Formula  Space group  Case  Theory  Remark  Result
Ru(0001)-(2×2) with 0.25 ML of O in hcp sites  -  Cl atom (bonded to Nb, and to 2 Ru of the surface) of intact adsorbed NbCl5, coverage 0.99 per nm²  r²SCAN+rVV10  -  bond length Cl-Nb 2.66 Å; bond length Cl-Ru (to the surface) 2.47 Å; height above the adsorbate-free surface's top heavy atom 1.0 Å
capacitor at V = 0 (film: wurtzite Zn₀.₆₇Mg₀.₃₃O (0001), both electrodes: CoAl (001) with Al termination)  -  8 cation planes thick, ordered alloy with zigzag chains of the rarer cation, CsCl-type CoAl strained to fit the film, single domain  r²SCAN+rVV10  not checked against measurements; an interface reacted; carriers spilled into the film in r2SCAN+rVV10, so barriers and fields reflect a pinned band edge, not the interface  out-of-plane polarization in the film's middle as a share of the bulk's 99 %
α-cristobalite SiO₂(101) surface with 4.9 single silanol groups per nm²  -  band of the antisymmetric deformation of CH3 bonded to C (2 modes per cell) at the reacting site after the step O-H* + Hf(MeCp)2Me(OMe) → O-Hf(MeCp)Me(OMe)* + MeCpH, 1.6 nm² cell  r²SCAN+rVV10  not checked against measurements; the product may have lower forms  infrared intensity (per cell, field normal to the surface) 7.3 km/mol
tantalum disilicide (TaSi₂)  P6₂22, no. 180  migration of the P interstitial, on the way P takes a site of Si and pushes that atom out, in the fastest direction, along [001]  r²SCAN + harmonic transition-state theory  not checked against measurements; one saddle of the network is mostly a move of host atoms, with an assumed prefactor; most of the impurity would be trapped at vacancies, so a measured diffusivity would be lower  log10 of the diffusivity in m²/s (100 °C) -17.1; log10 of the diffusivity in m²/s (400 °C) -12.4; log10 of the diffusivity in m²/s (800 °C) -10.2; activation energy of diffusion (Arrhenius slope at 400 °C) 0.79 eV; log10 of the diffusion prefactor D0 in m²/s (400 °C) -6.4
gaseous CF2BrI  -  name: bromodifluoroiodomethane  binary-encounter-Bethe (BEB) theory on G0W0 levels//ωB97X-D3(BJ)  not checked against measurements  electron energy at the peak of the ionization cross section 73 eV
B diffusion toward the bulk at the W(100) surface  -  1.2 B atoms/nm², from its most stable site up to 2.15 Å deep to that 2.15 to 4.3 Å deep  BEEF-vdW + harmonic transition-state theory on rescaled rev-vdW-DF2 geometries and vibrations  not checked against measurements; a host atom moved far off its site; a lower route may have been missed  log10 of the rate constant in s⁻¹ (200 °C) -22.7; log10 of the rate constant in s⁻¹ (300 °C) -16.5; log10 of the rate constant in s⁻¹ (400 °C) -12.2
OH-terminated α-Al₂O₃(0001) with a bridging-OH coverage of 15.3 per nm²  -  reaction O-Al(OiPr)2* + H2O → O-Al(OH)(OiPr)* + iPrOH (co-reactant's ligand exchange; following O-H* + Al(OiPr)3 → O-Al(OiPr)2* + iPrOH; the grafted Al is bonded to one O and two OH of the surface), 1.37 nm² cell  ωB97M-V//r²SCAN+rVV10  not checked against measurements  adsorption energy before reaction (negative if bound) -0.69 eV; reaction energy (from the separated reactants to the separated products) 0.17 eV; reaction energy (from the separated reactants to the separated products, at the best site found) 0.09 eV; reaction energy (from the separated reactants to the adsorbed products, before desorption) -0.37 eV; desorption energy of the gaseous product 0.54 eV
ScF3(100) at its sixfold site  -  reaction Sc(py)* + pyridine(g) → Sc(py)2* (py = pyridine) at a top Sc atom (originally bonded to 6 F), 1.62 nm² cell  r²SCAN+rVV10  not checked against measurements; a state may be metastable  reaction energy of the ligand's uptake -1.29 eV
adsorbed RuCl₂(CO)₃ reacting with adsorbed H to give adsorbed RuCl(CO)₃ plus adsorbed HCl on the Al-terminated (100) surface of RuAl precovered with 13.0 H per nm²  -  1.07 nm² cell  RPBE//rev-vdW-DF2  only an estimate, as no saddle converged; the clean surface's value is doubtful  energy of the transition state less that on the clean surface, both relative to the gas 0.50 eV
ferroelectric o-phase (Pca21) ZrO₂ (001) layer between two grounded Mo (110) contacts  -  8 cation planes thick, bcc Mo strained to fit the film, abrupt single-domain model, polarization counted from cubic fluorite, with 1/2 F added for each outermost cation at its top interface, polarized away from the top interface  PBEsol on r²SCAN+rVV10 geometries  not checked against measurements; includes any change in the interface's reconstruction  energy change from the stoichiometric interface (relative to F2 at 0 K, uncorrected) -3.73 eV per F added
low-density amorphous InGaZnO₄ (5.24 g/cm³)  -  O atom (neighbours Zn at 1.84 Å (which has 3 O), Ga at 1.85 Å (4 O), Zn at 1.89 Å (3 O); 2.8 Å from the defect) at an O vacancy (charge +2; the missing O was bonded to 1 In and 3 Zn; nearest metals In at 2.2 Å, Zn at 2.3 Å, Zn at 2.4 Å, Zn at 2.5 Å and Ga at 3.6 Å), 1 eV broadening, energy scale calibrated to ZnO's measured peak  r²SCAN with a full core hole  such values missed their lab check; a learned potential made the glass; includes a lasting rearrangement of the glass  onset of the O K-edge absorption (where the cross-section reaches 0.25 Mb) 532.15 eV; centroid of the O K-edge absorption (over 528 to 548 eV) 538.83 eV; peak energy of the O K-edge absorption (1st of 3 peaks) 535.0 eV; peak energy of the O K-edge absorption (2nd of 3 peaks) 540.9 eV; peak energy of the O K-edge absorption (3rd of 3 peaks) 543.5 eV
oxygen vacancy near the a-HfO₂/a-SiO₂ interface (model 2)  -  0.3 Å into the amorphous HfO2 from interface 1  HSE06 hybrid DFT  one site in one model; a lower structure may be missing; this method missed its lab check  transition level above valence band of amorphous HfO2 (+2/0) 3.50 eV